DFT results

Q: What does B3LYP-D4/C-PCM with no outer waters give for aqueous [VO2(C4H4O6)(H2O)]⁻ (distorted trigonal bipyramidal, singlet, ligand bound by 1 alcohol O and 1 carboxyl O, protonated at alcohol O and carboxyl O; ligand, in any protonation state: L-tartrate)?
A: The highest harmonic wavenumber is 3809 cm-1.

Q: What does harmonic transition-state theory on r²SCAN+rVV10//rev-vdW-DF2 give for the reaction Si2H6* → SiH3SiH2* + H* on Si/Ti-terminated C54-TiSi2(131) (axes a < b < c) (remark: the same calculation in rev-vdW-DF2 missed its lab check on barriers)?
A: The log10 of the forward rate constant in s⁻¹ (200 °C) is 12.8, the log10 of the forward rate constant in s⁻¹ (300 °C) is 12.8, the log10 of the forward rate constant in s⁻¹ (400 °C) is 12.9 and the log10 of the reaction probability per collision from the gas (300 °C) is 0.0.